Computed values

When FePtNi₂ in I4/mmm is calculated with PBEsol, the longitudinal speed of sound in a polycrystal is 5.300 km/s, the transverse speed of sound in a polycrystal is 2.734 km/s and the elastic Debye temperature is 398.7 K.

We ran PBEsol on a substitutional vanadium impurity at the niobium site in TaNbWCo₉ in C2 (1 out of 4) (remark: doubtful: it relaxed to a cell whose proportions differ from the given one's by over 8%) and found that its substitution energy is 0.1 eV.

When the (100) facet of CsKS in P4/nmm (15.1 Å thin film) is calculated with PBEsol, the electron affinity is 1.1 eV.

We ran HSE06 on the (101̄0) facet of Zr₂NiP₂ in P6₃/mmc (9.7 Å thin film) and found that its density of states within about 0.2 eV of the Fermi level is 0.327 states/eV per atom.

When MgCu₂SiS₄ in I4̄2m is calculated with PBEsol, the lowest optical phonon at the zone centre (negative if imaginary) is 82.99 cm⁻¹.

We ran r²SCAN on GaAl₄As₄Sb in Cm and found that its volume is 24 Å³/atom.

We ran PET-OMat-S (machine-learned potential) on GdCu2Ge2 in I4/mmm and found that its volume is 17 Å³/atom.

When a neutral vacancy on the scandium sublattice (VSc) in Sc₂Ta₃C₄ in C2/m (27 atoms/cell) is calculated with mBEEF, the density of states within about 0.4 eV of the Fermi level is 0.295 states/eV per atom.